Calculated properties

| Crystal | Symmetry | Theory | Polycrystalline longitudinal sound velocity [km s⁻¹] | Shear sound speed (polycrystalline) [km s⁻¹] | Elastic-constant Debye temperature TD [K] |
|---|---|---|---|---|---|
| RaF2 | Fm-3m | PET-MAD-S 1.6 (machine-learned potential) | 3.516 | 1.755 | 207.7 |
| CsRbNbCl4Br2 | I-4m2 | PBEsol | 2.406 | 1.346 | 143.7 |
| TiCo3Al2 | Cmmm | PBEsol | 6.796 | 3.647 | 533.4 |
| Ba3RaTe4 | Pm-3m | PBEsol | 3.132 | 1.763 | 166.9 |
| Sr2YScAu4Zn4 | C2/m | PBEsol | 3.251 | 1.491 | 179.7 |
| ZrMnZn4 | F-43m | PET-OMat-S (machine-learned potential) | 4.426 | 2.536 | 338.0 |
| Na3AgAu2C6 | C2/m | PBEsol | 3.999 | 2.184 | 276.9 |
| MnRuCoSn | F-43m | MACE-MPA-0 (machine-learned potential) | 5.374 | 2.756 | 376.8 |